Simulation summary

When a zirconium-on-lead substitution (Zr_Pb) in tetragonal perovskite PbTiO3 is calculated with DD-RSH-CAM (remark: a further charge may be stable), the highest stable charge is 2 e and the lowest stable charge is 0.00 e.
When an interstitial arsenic atom (As_i) in Si2CN4 (Aea2) is calculated with DD-RSH-CAM (remark: a lower state may be missing; a further charge may be stable; this method missed its lab check), the highest stable charge is 3 e.
When a silicon-on-indium substitution (Si_In) in zinc-blende InSb (F-43m) is calculated with r²SCAN+rVV10 with HSE06 band edges (remark: this method missed its lab check), the highest stable charge is 1 e and the lowest stable charge is 0.00 e.
When an interstitial gold atom (Au_i) in zinc-blende InP is calculated with HSE06 (remark: a lower state may be missing; this method missed its lab check), the highest stable charge is 1 e and the lowest stable charge is 0.00 e.
We ran DD-RSH-CAM on interstitial Na in wurtzite AlN (P63mc) (remark: a lower state may be missing; a further charge may be stable; this method missed its lab check) and found that its highest stable charge is 1 e and its lowest stable charge is 0.00 e.
We ran HSE06 on As on O's site in rhombohedral BaTiO3 (R3m) (remark: a further charge may be stable; not checked against measurements) and found that its highest stable charge is 5 e and its lowest stable charge is -1 e.
We ran DD-RSH-CAM on Se on C's site in C (Fd-3m) and found that its highest stable charge is 2 e and its lowest stable charge is -1 e.
When a germanium-on-arsenic substitution (Ge_As) in cubic BAs is calculated with r²SCAN with HSE06 band edges (remark: this method missed its lab check), the highest stable charge is 0.00 e and the lowest stable charge is -1 e.
When an interstitial gold atom (Au_i) in beta-Si3N4 is calculated with HSE06 (remark: a lower state may be missing; this method missed its lab check), the highest stable charge is 1 e and the lowest stable charge is -1 e.
When a germanium-on-yttrium substitution (Ge_Y) in cubic Y2O3 (Ia-3) (8a site, CN = 6 (O), d_avg = 2.28 Å) is calculated with r²SCAN with HSE06 band edges (remark: this method missed its lab check), the highest stable charge is 1 e and the lowest stable charge is -1 e.
We ran DD-RSH-CAM on an interstitial boron atom (B_i) in normal spinel MgAl2O4 (remark: a lower state may be missing; a further charge may be stable; this method missed its lab check) and found that its highest stable charge is 3 e and its lowest stable charge is -3 e.
We ran r²SCAN with HSE06 band edges on substitutional cadmium (Cd_Ge) in diamond-cubic Ge (remark: a further charge may be stable; this method missed its lab check) and found that its highest stable charge is 0.00 e and its lowest stable charge is -2 e.
When an interstitial argon atom (Ar_i) in ferroelectric orthorhombic HfO2 is calculated with DD-RSH-CAM (remark: the carriers may be the host's own; a lower state may be missing; a charge may not be stable; a further charge may be stable; this method missed its lab check), the highest stable charge is 4 e.
We ran DD-RSH-CAM on interstitial C in HfSiO4 (I41/amd) (remark: a lower state may be missing; this method missed its lab check) and found that its highest stable charge is 4 e and its lowest stable charge is -2 e.
We ran DD-RSH-CAM on interstitial Mo in monoclinic ZrO2 (P21/c) (remark: a lower state may be missing; a further charge may be stable; this method missed its lab check) and found that its highest stable charge is 6 e and its lowest stable charge is 0.00 e.
When a magnesium-on-yttrium substitution (Mg_Y) in rhombohedral YOF (R-3m) is calculated with DD-RSH-CAM (remark: the carriers may be the host's own; a charge may not be stable; a further charge may be stable; this method missed its lab check), the highest stable charge is 2 e.
We ran HSE06 on an interstitial potassium atom (K_i) in molybdite (MoO3) (remark: a lower state may be missing; a further charge may be stable; this method missed its lab check) and found that its highest stable charge is 1 e and its lowest stable charge is 0.00 e.
We ran HSE06 on Nb on Hf's site in free-standing monolayer 1T-HfS2 and found that its highest stable charge is 1 e and its lowest stable charge is -1 e.
When a phosphorus-on-oxygen substitution (P_O) in bixbyite In2O3 (Ia-3) is calculated with HSE06 (remark: a further charge may be stable; not checked against measurements), the highest stable charge is 5 e and the lowest stable charge is 0.00 e.
When a bismuth-on-phosphorus substitution (Bi_P) in GaAl3P4 (P-43m) (ordered alloy) is calculated with DD-RSH-CAM, the highest stable charge is 1 e and the lowest stable charge is 0.00 e.
When a bismuth-on-selenium substitution (Bi_Se) in 2H-WSe2 is calculated with r²SCAN+rVV10 with HSE06 band edges (remark: this method missed its lab check), the highest stable charge is 0.00 e and the lowest stable charge is -1 e.
When an interstitial nickel atom (Ni_i) in Cu2O (Pn-3m) is calculated with r²SCAN with HSE06 band edges (remark: a lower state may be missing; a further charge may be stable), the highest stable charge is 1 e and the lowest stable charge is 0.00 e.
We ran DD-RSH-CAM on a carbon-on-yttrium substitution (C_Y) in yttrium aluminum garnet (Y3Al5O12) (remark: this method missed its lab check) and found that its highest stable charge is 1 e.
When interstitial Zn in alpha-Al2O3 (R-3c) is calculated with DD-RSH-CAM (remark: a lower state may be missing; this method missed its lab check), the highest stable charge is 2 e and the lowest stable charge is -4 e.